Computed values

r2SCAN ΔSCF on r2SCAN+rVV10 geometries gives a surface F atom (bonded to 3 Hf; 3.6 Å below the adsorbate-free surface's top heavy atom; one of 2 alike) beside intact adsorbed HfI4 on fluorinated (-111) facet of m-HfO<sub>2</sub> (θ_F = 18.3 nm⁻²) (coverage 0.76 per nm²) (remark: its lab check passed, but had no case like this; the surface is metastable, as it has a lower form; at best metastable, as a reacted form is lower; a bond of the surface opens) a F 1s BE (vs. E<sub>vac</sub> of the adsorbate-free surface, one-point calibration to experiment) of 692.62 eV.